Simulation summary

GaMnIr2 (P4/mmm), spins 120° spiral by PBEsol -> density of electronic states g(E) within roughly 0.4 eV on either side of the Fermi level 0.500 states/eV per atom, max. atomic spin moment m<sub>s</sub> 3.400 Bohr magnetons, energy relative to the ferromagnetically initialized state 22.83 meV per Mn atom
CrPt4NiP (P4/mmm) by r²SCAN+rVV10 (remark: doubtful: it includes the strain energy of another functional's geometry) -> enthalpy of formation -0.35 eV per atom
V2Au (C2/m), -0.5% biaxial strain in the (100) plane by r²SCAN -> a-axis length 9.411 Å, unit-cell parameter b 3.155 Å, c-axis lattice parameter 6.165 Å, mass density 11.37 g/cm3, average nearest-neighbor distance 2.547 Å, shortest bond length from V to its first coordination sphere 2.461 Å
Gd2BiO2 (I4/mmm), +4.5% shear strain between [001] and [100] by EV93 -> density of electronic states g(E) within roughly 0.2 eV on either side of the Fermi level 0.132 states/eV per atom, spin polarisation of the electronic states near the Fermi level -8.14 %, max. atomic spin moment m<sub>s</sub> 6.747 Bohr magnetons
Al<sub>3</sub>FeZr<sub>2</sub> (R-3m, rhombohedral), parallel spins by PBEsol -> density of electronic states g(E) within roughly 0.4 eV on either side of the Fermi level 0.956 states/eV per atom, spin polarisation of the electronic states near the Fermi level -8.41 %, max. atomic spin moment m<sub>s</sub> 1.717 Bohr magnetons
HgNa<sub>2</sub>SiSSe<sub>3</sub> (Cm, monoclinic) by PBEsol -> median optical transition energy 4.708 eV
LaNi (Cmcm), -2% biaxial strain in the (001) plane by r²SCAN -> density of electronic states g(E) within roughly 0.2 eV on either side of the Fermi level 0.796 states/eV per atom, Fermi-surface average of v<sub>F</sub> 4.186 10⁵ m/s, total energy per atom referenced to zero strain 3.001 meV atom⁻¹, average in-plane normal stress (+ tensile, − compressive) -1.061 GPa
Sn<sub>6</sub>Ag<sub>2</sub>AuPd (P2, monoclinic), -1.6% strain applied along the [100] axis by PBEsol -> density of electronic states g(E) within roughly 0.2 eV on either side of the Fermi level 0.417 states/eV per atom, total energy per atom referenced to zero strain 0.692 meV atom⁻¹, tension-positive uniaxial stress -0.345 GPa
ZrLu<sub>3</sub>As<sub>4</sub> (Cmmm, orthorhombic), with the lattice vectors of Y<sub>3</sub>ZrAs<sub>4</sub> by HSE06 -> computed electronic band gap 0.00 eV
Al<sub>2</sub>FeSn<sub>4</sub>O (P-3m1, trigonal) by LDA -> density of electronic states g(E) within roughly 0.2 eV on either side of the Fermi level 0.649 states/eV per atom, spin polarisation of the electronic states near the Fermi level -20.38 %, max. atomic spin moment m<sub>s</sub> 1.846 Bohr magnetons
ordered LaNiSn<sub>0.5</sub>Si<sub>0.5</sub>As (P4mm, tetragonal) by r²SCAN -> mass density 6.622 g/cm3, average nearest-neighbor distance 2.575 Å, a-axis length 4.208 Å, c-axis lattice parameter 9.798 Å, mean first-shell distance at the As site 2.917 Å
BiZnPd<sub>5</sub> (P4/mmm, tetragonal), +2% isotropic strain within the (001) plane by r²SCAN -> strain component in the direction normal to (001) -2.869 %